Simulation summary

## oxygen-vacancy–hydrogen complex near the interface of amorphous-SiO2-capped monolayer MoS2, 1.8 angstroms inside the SiO2 (amorphous) from interface 1
HSE06+D3(BJ) results
remark: one site in one model; one charge is only metastable; the passivant doesn't stay bonded at the defect; includes a wider rearrangement of the stack; an unsure charge correction; this method missed its lab check
transition level above valence band of monolayer MoS2 (+3/+1): -0.56 eV

## V_Mo near the a-HfO2/1L-MoS2 interface, 3.1 Å from interface 2 on the monolayer MoS2 side, 6-fold S-coordinated site
TASK results
remark: one site in one model; a metastable level in HSE06; the carrier is trapped on other atoms nearby; the same calculation in HSE06 missed its lab check
transition level above valence band of monolayer MoS2 (0/-1): 0.85 eV

## V_O near the a-Al2O3/1L-MoS2 interface, 6.3 Å deep in the a-Al2O3 layer measured from interface 2, bonded to 3 Al
HSE06+D3(BJ) results
remark: one site in one model; a metastable level; includes a wider rearrangement of the stack; not converged with the cell's size; an unsure charge correction; this method missed its lab check
transition level above valence band of monolayer MoS2 (+1/0): 1.99 eV
transition level below conduction band of monolayer MoS2 (+1/0): 0.13 eV
transition level above valence band of amorphous Al2O3 (+1/0): 2.84 eV
transition level below conduction band of amorphous Al2O3 (+1/0): 2.60 eV